{"compound": "RbIrTe2 (rubidium iridium telluride)", "space_group": "#166", "system": "(11-20) facet, film 8.2 angstroms in thickness", "method": "DFT (r2SCAN)", "surface energy per unit area [J/m2]": 0.5}
{"compound": "Sc3IrGa3", "space_group": "C2/m", "system": "Hg substituting for Ga (next to 1 Ga and 3 Ir), 1 in 18", "method": "DFT (r2SCAN)", "lattice parameter a [Å]": 10.18, "cell parameter along the b axis [Å]": 3.939, "lattice parameter c [Å]": 13.90, "⟨d_NN⟩ (dopant site, 4-fold coordination) [Å]": 2.728, "ΔV_atom/V_atom [%]": 0.801}